Calculated properties

Crystal; Case; Theory; Remark; Result
gaseous TaF3; name: tantalum trifluoride; r²SCAN-D4//ωB97X-D3(BJ); not checked against measurements; "vertical ionization energy 8.09 eV; adiabatic ionization energy 7.97 eV; vertical electron affinity 0.45 eV; adiabatic electron affinity 0.76 eV; anion vertical detachment energy 1.16 eV"
gaseous TaEtCl2; name: dichloro(ethyl)tantalum; B2GP-PLYP-D3(BJ)//ωB97X-D3(BJ); "not checked against measurements; a ground state's spin is unsure"; "vertical ionization energy 7.27 eV; adiabatic ionization energy (the cation is rearranged) 6.57 eV; vertical electron affinity 1.00 eV; adiabatic electron affinity 1.08 eV; anion vertical detachment energy 1.26 eV"
gaseous GaHEt2; name: diethylhydridogallium; r²SCAN-D4//ωB97X-D3(BJ); this method's mean absolute error is over its lab check's limit; vertical ionization energy 8.71 eV
gaseous SeOBr; name: bromooxoselenium; PBE0-D3(BJ)//ωB97X-D3(BJ); not checked against measurements; "vertical ionization energy 9.55 eV; adiabatic ionization energy 9.44 eV; vertical electron affinity 1.80 eV"